Simulation summary

When Cr on Ti's site in rutile TiO2 in P42/mnm (charge -1, spin 3/2, about D2h symmetry) is calculated with HSE, the spin population summed over all Cr atoms is 2.82 electrons, the spin population summed over all O atoms is 0.10 electrons and the spin population summed over all Ti atoms is 0.09 electrons.